First-principles data

Compound, System, Method, Remark, Result
"thermal ALD of Al3Sc on Al/Sc-terminated Al3Sc(111) from Sc(N(CH3)2)3, then AlCl3, then H2", "doses: 10 Pa for 2 s then 100 Pa for 10 s then 100 Pa for 10 s, with 5 s purges", a mean-field microkinetic model on RPBE//rev-vdW-DF2 (worse than guessing on published processes), "this model missed its lab check; growth from the precursor alone may be false; the model has no sink for the precursor's carbon, so any that stays limits growth; saturation is unsure, as dense layers rebuild the surface; etching; that may be false, as this functional puts deposition too far uphill; the amount may depend on the film's assumed reach; the precursor alone deposits more if its residues can form a compound", net growth per cycle (GPC) of Al at 300 °C -11 atoms/nm²; net growth per cycle (GPC) of Sc at 300 °C -3.8 atoms/nm²; net growth per cycle (GPC) of Al at 400 °C -11 atoms/nm²; net growth per cycle (GPC) of Sc at 400 °C -3.8 atoms/nm²
"thermal-mode ALD of Al3Ti, step 1 TiBr4, step 2 AlCl3, step 3 H2, on the Al-terminated Al3Ti(110) growth surface", "doses: 10 Pa for 2 s then 100 Pa for 10 s then 100 Pa for 10 s, with 5 s purges", a mean-field microkinetic model on r²SCAN+rVV10//rev-vdW-DF2 (worse than guessing on published processes), "this model missed its lab check; saturation is unsure, as dense layers rebuild the surface; etching; that may be false, as this functional puts deposition too far uphill; the amount may depend on the film's assumed reach", net growth per cycle (GPC) of Al at 300 °C -11 atoms/nm²; net growth per cycle (GPC) of Ti at 300 °C -3.8 atoms/nm²; net growth per cycle (GPC) of Al at 400 °C -11 atoms/nm²; net growth per cycle (GPC) of Ti at 400 °C -3.8 atoms/nm²
"thermal ALD of RuAl on Al-terminated RuAl(100) from Ru(acac)2(CO)2, then Al(C2H5)3", "doses: 10 Pa for 2 s then 100 Pa for 10 s, with 5 s purges, acac: acetylacetonate", a mean-field microkinetic model on r²SCAN+rVV10//rev-vdW-DF2 (worse than guessing on published processes), "this model missed its lab check; the model has no sink for the precursor's carbon, so any that stays limits growth; no growth of RuAl, with solid C favoured; that may be false, as this functional puts deposition too far uphill; the co-reactant alone keeps depositing its own metal", net growth per cycle (GPC) of Al at 200 °C 0.00 atoms/nm²; net growth per cycle (GPC) of Ru at 200 °C 0.00 atoms/nm²
"thermal ALD of CuAl2 on Al-terminated θ-CuAl2(001) from Cu(P(CH3)3)Cp, then Al(CH3)2Cl, then H2", "doses: 10 Pa for 2 s then 100 Pa for 10 s then 100 Pa for 10 s, with 5 s purges", a mean-field microkinetic model on optB88-vdW//rev-vdW-DF2 (worse than guessing on published processes), "this model missed its lab check; the precursor already loosens a ligand as it lands; the model has no sink for the precursor's carbon, so any that stays limits growth; saturation is unsure, as dense layers rebuild the surface; self-limited growth, off the film's composition, with solid C favoured", net growth per cycle (GPC) of Al at 300 °C 0.74 atoms/nm²; net growth per cycle (GPC) of Cu at 300 °C 2.2 atoms/nm²
thermal atomic layer deposition of CoAl on Al/Co-terminated CoAl(110) using Co(Me-amd)2 followed by Al(CH3)3 and then H2, "doses: 10 Pa for 2 s then 100 Pa for 10 s then 100 Pa for 10 s, with 5 s purges, Me-amd: N,N'-dimethylacetamidinate", a mean-field microkinetic model on RPBE//rev-vdW-DF2 (worse than guessing on published processes), "this model missed its lab check; the model has no sink for the precursor's carbon, so any that stays limits growth; the cycles deposit an excess of the co-reactant's metal, with solid C favoured; the co-reactant alone keeps depositing its own metal", net growth per cycle (GPC) of Al at 400 °C 10 atoms/nm²; net growth per cycle (GPC) of Co at 400 °C 0.00 atoms/nm²
"thermal ALD of RhAl on Al/Rh-terminated RhAl(110) from Rh(acac)(CO)2, then Al(C2H5)3", "doses: 10 Pa for 2 s then 100 Pa for 10 s, with 5 s purges, acac: acetylacetonate", a mean-field microkinetic model on rev-vdW-DF2 (worse than guessing on published processes), "this model missed its lab check; the model has no sink for the precursor's carbon, so any that stays limits growth; saturation is unsure, as dense layers rebuild the surface; no growth of RhAl, with solid Al2O3 favoured; that may be false, as this functional puts deposition too far uphill; not yet steady", net growth per cycle (GPC) of Al at 200 °C 0.015 atoms/nm²; net growth per cycle (GPC) of Rh at 200 °C 0.00 atoms/nm²
"thermal ALD of TiAl on Al-terminated γ-TiAl(110) from Ti(CH3CH(CH3)O)4, then Al(C2H5)3", "doses: 10 Pa for 2 s then 100 Pa for 10 s, with 5 s purges", a mean-field microkinetic model on rev-vdW-DF2 (worse than guessing on published processes), "this model missed its lab check; the model has no sink for the precursor's carbon, so any that stays limits growth; saturation is unsure, as dense layers rebuild the surface; no growth of TiAl, with solid C favoured; that may be false, as this functional puts deposition too far uphill; the co-reactant alone keeps depositing its own metal; not yet steady", net growth per cycle (GPC) of Al at 300 °C 0.00 atoms/nm²; net growth per cycle (GPC) of Ti at 300 °C 0.00 atoms/nm²; net growth per cycle (GPC) of Al at 400 °C 0.23 atoms/nm²; net growth per cycle (GPC) of Ti at 400 °C 0.00 atoms/nm²
"thermal ALD of NiAl on Al/Ni-terminated NiAl(110) from NiCp(NO), then Al(CH3CH(CH2)CH3)3", "doses: 10 Pa for 2 s then 100 Pa for 10 s, with 5 s purges", a mean-field microkinetic model on optB88-vdW//rev-vdW-DF2 (worse than guessing on published processes), "this model missed its lab check; the model has no sink for the precursor's carbon, so any that stays limits growth; no growth of NiAl, with solid AlN favoured; that may be false, as this functional puts deposition too far uphill", net growth per cycle (GPC) of Al at 100 °C 0.00 atoms/nm²; net growth per cycle (GPC) of Ni at 100 °C 0.00 atoms/nm²
thermal atomic layer deposition of Al3Ta on Al-terminated Al3Ta(110) using TaF5 followed by Al(CH3CH(CH2)CH3)3, "doses: 10 Pa for 2 s then 100 Pa for 10 s, with 5 s purges", a mean-field microkinetic model on rev-vdW-DF2 (worse than guessing on published processes), "this model missed its lab check; the cycles deposit an excess of the co-reactant's metal, off the film's composition; the amount may depend on the film's assumed reach; the co-reactant alone keeps depositing its own metal; the outcome rests on a by-product's vapour pressure, which is very unsure; the cycles swing, perhaps falsely, and their mean is taken", net growth per cycle (GPC) of Al at 300 °C 17000 atoms/nm²; net growth per cycle (GPC) of Ta at 300 °C 0.60 atoms/nm²
"thermal ALD of IrAl on Al/Ir-terminated IrAl(110) from Ir(acac)3, then Al(N(CH3)2)3, then H2", "doses: 10 Pa for 2 s then 100 Pa for 10 s then 100 Pa for 10 s, with 5 s purges, acac: acetylacetonate", a mean-field microkinetic model on r²SCAN+rVV10//rev-vdW-DF2 (worse than guessing on published processes), "this model missed its lab check; the model has no sink for the precursor's carbon, so any that stays limits growth; no growth of IrAl, with solid Al2O3 favoured; that may be false, as this functional puts deposition too far uphill; not yet steady", net growth per cycle (GPC) of Al at 200 °C 0.10 atoms/nm²; net growth per cycle (GPC) of Ir at 200 °C 0.00 atoms/nm²